Formula & Symmetry & System & Theory & Remark & Result \\
\hline
ZnCu$_{2}$CaBa$_{2}$O$_{6}$(101) surface & P4/mmm & 7.3 Å thick & DFT-r2SCAN & - & γ$_{surf}$ 0.73 J/m2 \\
MoTi$_{2}$Ge$_{6}$(001) surface & C222 & 20.1 Å thick & DFT (LDA) & - & γ$_{surf}$ 1.87 J/m2 \\
Ti$_{4}$C$_{3}$O & R$\bar{3}$m & - & DFT (LDA) & doubtful: it includes the strain energy of another functional's geometry & heat of formation -1.47 eV/atom \\
Co$_{3}$Fe & I4/mmm & - & PET-OMat-S (machine-learned potential) & - & elastic stiffness coefficient c$_{44}$ 117.6 GPa; Hill-averaged Poisson ratio 0.316; longitudinal sound speed in the polycrystalline material 5.723 km/s; polycrystalline transverse sound velocity 2.969 km/s; Debye temperature (elastic) 443.8 K \\
Mo$_{6}$Nb & R$\bar{3}$ & - & optB88-vdW & - & electronic DOS in a window of about ±0.4 eV centered on the Fermi energy 0.596 states/eV per atom \\
Zn$_{3}$Hf$_{2}$(001) surface & Cmcm & 4.2 Å thick & HISS & - & electronic DOS in a window of about ±0.2 eV centered on the Fermi energy 0.964 states/eV per atom \\
fcc ruthenium monohydride(110) surface & - & 8.4 Å thick & DFT-PBEsol & - & E$_{vac}$ − E$_{F}$ 4.47 eV \\
Ni$_{9}$Pd$_{2}$Co & P4/mmm & neutral Pd on the Ni site (site 2 of 4), relative to the pure elements, supercell of 48 atoms & r2SCAN+rVV10 & doubtful: it includes the strain energy of another functional's geometry & defect formation enthalpy ΔH$_{f}$ 0.12 eV \\
SnCa$_{2}$GeSe$_{4}$ & P2/m & neutral vacant Ge site, relative to the pure elements, supercell of 32 atoms & r2SCAN+rVV10 & doubtful: it includes the strain energy of another functional's geometry & defect formation enthalpy ΔH$_{f}$ 0.94 eV \\
BiTa$_{3}$K$_{4}$O$_{12}$ & Im$\bar{3}$m & Nb dopant on a Ta site, sublattice concentration 1/6 & BEEF-vdW & - & calculated electronic gap between occupied and empty levels 0.321 eV \\
Sc$_{2}$TeSe(11$\bar{2}$0) surface & P6$_{3}$/mmc & 3.9 Å thick & DFT-r2SCAN & - & average distance from each atom to its closest neighbor 2.688 Å; extent of the slab's atomic coordinates along the surface normal 3.126 Å; smallest interatomic separation 2.630 Å \\
Ni$_{4}$YSb$_{2}$ & P4$_{2}$/mnm & neutral vacant Sb site, relative to the pure elements, supercell of 28 atoms & TM & doubtful: it includes the strain energy of another functional's geometry & defect formation enthalpy ΔH$_{f}$ 3.00 eV \\
Al$_{2}$Mg$_{2}$CaN$_{4}$ & Cm & neutral vacant Mg site (3-fold site), 27-atom host supercell & PBEsol+SOC & - & total magnetization of the cell 2 Bohr magnetons; highest spin moment of any atom 0.350 Bohr magnetons; highest atom-resolved orbital moment m$_{L}$ in absolute value 0.001 Bohr magnetons \\
PdBaP & - & (11$\bar{2}$0) thin film, around 8 Å in thickness, indices relative to the ordered structure's axes & DFT-HSE06 & doubtful: this k-mesh is coarse for a metal & E$_{vac}$ − E$_{F}$ 3.17 eV \\
NbWMo3 & I4mm & (100) surface, 11.1 Å film & DFT-r2SCAN & - & electronic DOS in a window of about ±0.2 eV centered on the Fermi energy 0.847 states/eV per atom \\
In$_{6}$TeS$_{3}$Se$_{2}$ & Cm & isolated sheet, 1L nanosheet & rev-vdW-DF2 & - & calculated smallest valence-to-conduction band gap at the same k-point 1.257 eV \\
FeMgRbCsH$_{6}$ & P3m1 & - & DFT-r2SCAN & - & bulk modulus K 23 GPa \\
Zr$_{2}$HfC$_{3}$ & - & (10$\bar{1}$0) thin film, slab thickness ca. 11 Å, Miller indices {211} referred to the underlying cubic lattice & DFT-PBEsol & - & a-axis length 3.287 Å; lattice parameter b 8.051 Å; average distance from each atom to its closest neighbor 2.213 Å; separation of the outermost nuclei along the surface normal 10.10 Å \\
NiCoCuO$_{4}$ & Imma & neutral vacant Co site, relative to the pure elements, supercell of 28 atoms & DFT-r2SCAN & doubtful: the reference from which the result counts may be unsound & defect formation enthalpy ΔH$_{f}$ 4.53 eV \\
Ni$_{4}$Ti & I4/m & - & DFT-r2SCAN & - & electronic DOS in a window of about ±0.2 eV centered on the Fermi energy 1.242 states/eV per atom \\
Al$_{2}$NiSr(001) surface & Cmcm & 10.7 Å thick & DFT-r2SCAN & - & calculated band gap 0.00 eV \\
CuAsTe3 & Cmc21 & (110) surface, 12.4 Å film & r2SCAN+D4+SOC & doubtful: it includes the strain energy of another functional's geometry & γ$_{surf}$ 0.27 J/m2 \\
NiCs$_{2}$Po$_{2}$(010) surface & Immm & 12.6 Å thick & DFT-r2SCAN & - & E$_{vac}$ − E$_{F}$ 3.37 eV \\
NbW2Pt2Si6 & Cm & - & r2SCAN+SOC & - & V/N 14.5 Å3/atom \\